Formula & Symmetry & Functional & Remark & Enthalpy of mixing ΔH_mix from the Fm3̄m end members PbSe and PbTe [meV atom⁻¹] \\
\hline
Pb2TeSe & P4/mmm & GFN1-xTB (tight binding) & doubtful: the cell and its end members may not have kept one structure & 39.53 \\